{"compound": "4H-carborundum", "system": "Be_Si–P_C complex, lowest-energy configuration for each charge state", "method": "HSE06", "remark": "not checked against measurements", "change in formation energy at a hydrostatic volume change of -1.5% (charge -1, Fermi level at the valence band top) [meV]": 200, "change in formation energy at a hydrostatic volume change of +1.5% (charge -1, Fermi level at the valence band top) [meV]": -199, "change in formation energy at -2% biaxial strain in the (001) plane (charge -1, Fermi level at the valence band top) [meV]": 389, "change in formation energy at +2% biaxial strain in the (001) plane (charge -1, Fermi level at the valence band top) [meV]": -565, "change in formation energy at -1% strain under uniaxial stress along [100] in the most favourable orientation (charge -1, Fermi level at the valence band top) [meV]": 22, "change in formation energy at +1% strain under uniaxial stress along [100] in the most favourable orientation (charge -1, Fermi level at the valence band top) [meV]": -137}
{"compound": "vanadium disilicide", "space_group": "P6₂22", "system": "bound N–vacancy pair, with the vacancy on the V site,, vacancy creation plus N insertion beside 4 Si, NH₃ dissociating to supply N and give off H₂, removed V at the pure element's chemical potential", "method": "r2SCAN", "remark": "not checked against measurements", "solution energy (without zero-point energy) [eV]": 5.32, "solution energy (with zero-point energy) [eV]": 4.88}